{"compound": "Mo3Nb5", "space_group": "P4/mmm, No. 123", "method": "optPBE-vdW", "calculated bandgap [eV]": 0.00}
{"compound": "GaAl4PAs4", "space_group": "Imm2", "system": "(100) surface, 8.0 Å film", "method": "r²SCAN+D3(BJ)", "calculated bandgap [eV]": 1.57}
{"compound": "MgPd2Zr", "system": "(110)-oriented film, ca. 9 Å thick", "method": "PBEsol", "calculated bandgap [eV]": 0.00}
{"compound": "(11-20) AsSr surface", "space_group": "P-6m2, No. 187", "system": "film thickness 12.0 Å", "method": "r2SCAN", "remark": "doubtful: the gap is so narrow that the bands may be crossed or inverted", "calculated bandgap [eV]": 0.06}
{"compound": "(010) monoclinic wolframite-type CuO4W surface", "system": "film thickness 16.6 Å", "method": "HSE06", "remark": "not the ground state", "calculated bandgap [eV]": 2.83, "experiment": "CuO4W (phase not stated): band gap = 2.3 eV (approximate, n-type)"}
{"compound": "(110) F6FeY surface", "space_group": "Fm-3m, No. 225", "system": "film thickness 8.7 Å", "method": "r²SCAN+rVV10", "calculated bandgap [eV]": 0.00}
{"compound": "AlInO2Sr6", "space_group": "Fm-3m, No. 225", "method": "r2SCAN", "calculated bandgap [eV]": 0.00}
{"compound": "(110) Al2Cu4ScTi surface", "space_group": "I4_1/amd, No. 141", "system": "film thickness 6.4 Å", "method": "HSE06", "calculated bandgap [eV]": 0.00}